{"formula": "ZnB12O24H10", "sg": "P21/c, No. 14", "case": "on the r2SCAN+rVV10 structure", "xc": "G₀W₀@HSE06", "theoretical Eg (direct) [eV]": 9.91}
{"formula": "Sn4Ba8S15", "sg": "Pca21, No. 29", "case": "on the r2SCAN+rVV10 structure", "experimental value": "band gap = 2.31 eV (orthorhombic)", "xc": "r²SCAN0", "theoretical Eg (direct) [eV]": 3.74}
{"formula": "alpha-CsCl", "sg": "Pm-3m", "experimental value": "band gap = 8.2 eV", "xc": "BLYP", "theoretical Eg (direct) [eV]": 4.72}
{"formula": "beta-Ga2O3", "sg": "C2/m", "experimental value": "smallest direct gap = 4.9 eV (β, ARPES)", "xc": "r²SCAN0", "theoretical Eg (direct) [eV]": 5.58}
{"formula": "Cs2AgVS4", "sg": "Fddd", "case": "on the r2SCAN+rVV10 structure", "xc": "PBEsol-1/2", "theoretical Eg (direct) [eV]": 2.00}
{"formula": "MgIn2S4", "sg": "Imma", "xc": "LAK", "theoretical Eg (direct) [eV]": 1.83}
{"formula": "SrMg3SiN4", "sg": "I41/a", "xc": "AM05", "theoretical Eg (direct) [eV]": 2.88}
{"formula": "InTlP2Se6", "sg": "P-1, No. 2", "xc": "PBE0", "remark": "it relaxed far from the starting structure", "theoretical Eg (direct) [eV]": 3.17}